Simulation summary

## tetragonal Ba4Sn3O10 (I4/mmm), potassium atom occupying a barium lattice site (KBa), site 4e at 0 0 0.3
r2SCAN with HSE06 band edges results
remark: further charges may be stable
(0/-) charge transition level above the VBM: 0.71 eV
(0/-) charge transition level below the CBM: 2.42 eV

## tetragonal MgIn2SnAs4 (I-42m)
r2SCAN+rVV10 results
ΔE_f: -0.38 eV per atom

## monoclinic HfO2 (hafnium(IV) oxide) (P21/c), vacancy-mediated niobium diffusion on the hafnium sublattice, monoclinic, q = -3
r2SCAN results
[0 0 1] migration barrier: 3.28 eV
energy of the highest saddle point for an impurity jump: 3.28 eV
activation barrier for migration along the (1 0 0) plane (upper bound): 3.61 eV
upper limit on E_mig for 3D diffusion: 4.28 eV

## orthorhombic Ba3Ti2O7 (Fmm2), potassium atom occupying a barium lattice site (KBa), site 8c at 0 0.18 0.0, in the growth that favours it most
r2SCAN with HSE06 band edges results
remark: further charges may be stable
energy of defect formation with the Fermi level at the gap centre: -0.02 eV

## Ag7PS6 (P213), (110) surface, ending in AgS2 over 2 Ag, from the bulk band edges
r2SCAN results
conduction band minimum below the vacuum level: 4.29 eV

## tetragonal Cu2MoSe4 (P-42m), self-trapped hole (STH)
r2SCAN+rVV10 results
remark: no self-trapped carrier was found
energy gain upon self-trapping: 0.00 eV

## monoclinic K5Y2Si4O13F (P21/m), chlorine atom occupying an oxygen lattice site (ClO), site 2e at 0.72 0.25 0.49
r2SCAN with HSE06 band edges results
ZPL energy for hole capture by the -1 charge state: 4.36 eV
d_FC (hole capture, initial charge state -1): 1.80 eV
mean energy of the phonons coupled to hole capture by a centre of charge -1: 62 meV
lower bound on the HR factor for hole capture at charge -1: 28.9
ΔE_b (classical, nonradiative hole capture, q = -1): 0.91 eV
emission peak energy for radiative hole capture in charge state -1: 2.56 eV

## Sr2NiMoO6 (I4/m), (101) surface, ending in half a plane of Ni over O
r2SCAN+U results
surface energy: 1.20 J m-2

## monoclinic Ca4SiN4 (P21/c), vacant nitrogen site (VN), site 4e at 0.4 0.53 0.6
DD-RSH-CAM results
remark: further charges may be stable
(3+/2+) charge transition level above the VBM: 0.63 eV
(3+/2+) charge transition level below the CBM: 2.29 eV
(2+/+) charge transition level above the VBM: 1.48 eV
(2+/+) charge transition level below the CBM: 1.45 eV

## tetragonal Ti2CN (P4/mmm), dilute Si dopant
r2SCAN results
remark: it replaces Ti
solution energy at the solubility limit: 2.59 eV
solute misfit volume: -2.9 Å³ per solute atom

## Ca2Bi2O5 (P-1), (010) surface, ending in CaBi over BiO
r2SCAN results
out-of-plane displacement of outer calcium atoms (positive away from the slab centre): -0.65 Å
out-of-plane displacement of outer bismuth atoms (positive away from the slab centre): -0.47 Å

## monoclinic BaAgScSe3 (P21/m), interstitial hydrogen atom (H_i)
r2SCAN+rVV10 with HSE06 band edges results
(+/-) charge transition level above the VBM: 0.80 eV
(+/-) charge transition level below the CBM: 0.62 eV

## (111) cubic Co3Ga surface (Fm-3m), terminated by a half-occupied layer of Co over Co and Co
r2SCAN results
work function Φ: 4.76 eV

## (110) orthorhombic GaAl3N4 surface (Pmn21), terminated by GaN over AlN
r2SCAN results
surface energy: 2.35 J m-2

## trigonal ScInSnF6 (P3m1)
r2SCAN+rVV10 results
monolayer thickness between outermost atomic centers: 3.62 Å
lattice strain on going from bulk to free-standing monolayer: -0.6 %
interlayer d-spacing of the bulk: 4.81 Å
min. interlayer contact length: 3.19 Å

## Zr0.1Hf0.9O2 (P21/c), random alloy
r2SCAN results
atomic volume: 11.6 Å^3/atom

## (001) triclinic Ba3Ga4O9 surface (P-1), terminated by Ga over 3 O, Ba and BaGaO
r2SCAN results
energy of filled surface states above the top of the valence band: 0.50 eV
scalar surface stress ½ Tr f (positive if tensile): 0.5 N/m

## LaAsO4 (I41/a), (101) surface, ending in La over O
r2SCAN results
energy of filled surface states above the top of the valence band: 0.24 eV
scalar surface stress ½ Tr f (positive if tensile): 0.8 N/m

## (001) monoclinic CsMgCl3·6H2O surface (C2/c), terminated by a half-occupied layer of CsCl2 over H
r2SCAN results
surface energy: 0.23 J m-2

## (01-12) rhombohedral Sc4Ru3Al surface (R-3m), terminated by 2 Sc over 2 Ru
r2SCAN results
work function Φ: 3.01 eV

## ε-Cu3Sn (Pmmn), dilute La solute
r2SCAN results
remark: it replaces Sn; with a chemical potential of 0.0 eV for the replaced atom
solution energy referenced to the solute's elemental chemical potential: 0.40 eV

## ZnTe (F-43m), vacancy of Te next to a vacancy of Te
HSE06 results
remark: v_Te–v_Te can rearrange into a lower defect; v_Te can rearrange into a lower defect
association energy (Va_Te²⁺ + Va_Te²⁺ → (Va_Te–Va_Te)⁴⁺, positive if bound): -1.28 eV
association energy (Va_Te⁰ + Va_Te²⁺ → (Va_Te–Va_Te)²⁺, positive if bound): 0.53 eV
association energy (Va_Te⁰ + Va_Te⁰ → (Va_Te–Va_Te)⁰, positive if bound): 0.55 eV

## tilasite (CaMg(AsO4)F), sulfur atom occupying a fluorine lattice site (SF)
r2SCAN with HSE06 band edges results
remark: further charges may be stable
(3+/+) charge transition level above the VBM: 2.28 eV
(3+/+) charge transition level below the CBM: 4.04 eV
(+/0) charge transition level above the VBM: 2.95 eV
(+/0) charge transition level below the CBM: 3.37 eV
(0/-) charge transition level above the VBM: 3.97 eV
(0/-) charge transition level below the CBM: 2.34 eV

## YAM (yttrium aluminium monoclinic), (011) face, terminated by a half-occupied layer of O over a half-occupied layer of O and Al, from the bulk band edges
HSE06 results
conduction band minimum below the vacuum level: 1.24 eV